Simulation summary

| formula | symmetry | functional | formation enthalpy [eV per atom] |
|---|---|---|---|
| Ba3Ag4Sn4 | Immm | r2SCAN meta-GGA | -0.50 |
| monoclinic ScTiTa2C4 | P2/m, #10 | r2SCAN meta-GGA | -0.86 |
| rhombohedral K2La2IrO7 | R-3c, #167 | r2SCAN meta-GGA | -2.34 |
| Ca2Bi | I4/mmm | r2SCAN+rVV10 | -0.94 |